Simulation summary

1. orthorhombic LaCo2Ga5(100) (space group Immm), film 9.9 angstroms in thickness: HSE E_vac − EF 4.33 eV
2. tetragonal V5Mo4(110) (space group I4/mmm), film 12.9 angstroms in thickness: r²SCAN E_vac − EF 4.73 eV
3. tetragonal FeCoSn4(100) (space group I422), film 6.3 angstroms in thickness: HSE (remark: doubtful) E_vac − EF 4.03 eV
4. orthorhombic ordered NiGe0.25Si0.75(010) (space group Pmn21), film 10.4 angstroms in thickness: DFT-LDA E_vac − EF 4.96 eV